- gaseous InF: PBE0-D3(BJ) coordination bond length In-F, central atom to ligand 1.995 Å, q(In) of the central atom, IAO 0.65 e, QTAIM charge on the central In 0.78 e
- prereaction complex for the ligand exchange InF3(g) + SiH3N(CH3)2(g) → In(N(CH3)2)F2(g) + SiH3F(g), multiplicity = 1: ωB97X-D3(BJ) r_In–F (bond cleaved in the reaction) 1.96 Å, Mayer bond order (MBO) of the In–F bond cleaved during the reaction 0.78, r_Si–N (bond cleaved in the reaction) 1.80 Å, Mayer bond order (MBO) of the Si–N bond cleaved during the reaction 0.89, separation of the indium and nitrogen atoms between which the reaction forms a bond 2.23 Å, indium-nitrogen bond order from Mayer analysis for the bond that the reaction forms 0.40